Cu (space group Fm-3m), solute Ru on the (111) surface, unreconstructed, with the A step (close-packed, with a square microfacet), on the vicinal (557) surface with terraces 12.4 Å wide, one Ru per 7.6 Å of step, with Ru as an adatom on the terrace, in an fcc hollow by PBEsol (remark: converged only to about 0.04 eV) → work function change relative to the clean surface -0.33 eV